Computed values

According to HSE06-D3(BJ) on r²SCAN+rVV10 geometries, a bilayer of H-MoSeTe (Se-Mo-Te from the bottom) on H-MoSeTe (Te-Mo-Se from the bottom) in AbA AcA stacking (atomic planes listed from the bottom, A/B/C for anions and a/b/c for cations) (remark: not checked against measurements; sensitive to the layer spacing, which this method didn't relax) has a relative stacking energy (AbA BaB set to zero) of 141.53 meV per unit cell.